{"compound": "freestanding Hf₀.₅Zr₀.₅O₂ membrane with (101) faces and 8 cation layers, derived from the polar oIII polymorph (Pca2_1)", "system": "polar axis c, Hf and Zr in alternate planes, at +1.5% biaxial strain, bare", "method": "r2SCAN+rVV10", "remark": "this method missed its lab check; it may have no barrier to the lower form; only metastable", "cation interlayer relaxation Δd_1,2 vs. bulk (counted from the P+ surface) [%]": -28.1, "cation interlayer relaxation Δd_2,3 vs. bulk (counted from the P+ surface) [%]": 15.3, "cation interlayer relaxation Δd_3,4 vs. bulk (counted from the P+ surface) [%]": -7.6, "cation interlayer relaxation Δd_4,5 vs. bulk (counted from the P+ surface) [%]": 1.4, "cation interlayer relaxation Δd_5,6 vs. bulk (counted from the P+ surface) [%]": 1.1, "cation interlayer relaxation Δd_6,7 vs. bulk (counted from the P+ surface) [%]": 6.6}
{"compound": "freestanding HfO₂ membrane with (110) faces and 12 cation layers, derived from the polar oIII polymorph (Pca2_1)", "system": "polar axis c, bare", "method": "r2SCAN+rVV10", "remark": "this method missed its lab check", "percentage change from bulk in the separation of cation layers 1 and 2 (labelled from the surface inwards, mean of upper and lower faces) [%]": -17.2, "percentage change from bulk in the separation of cation layers 2 and 3 (labelled from the surface inwards, mean of upper and lower faces) [%]": 7.5, "percentage change from bulk in the separation of cation layers 3 and 4 (labelled from the surface inwards, mean of upper and lower faces) [%]": -4.5, "percentage change from bulk in the separation of cation layers 4 and 5 (labelled from the surface inwards, mean of upper and lower faces) [%]": 1.7, "percentage change from bulk in the separation of cation layers 5 and 6 (labelled from the surface inwards, mean of upper and lower faces) [%]": -1.1, "percentage change from bulk in the separation of cation layers 6 and 7 (labelled from the surface inwards, mean of upper and lower faces) [%]": 0.6}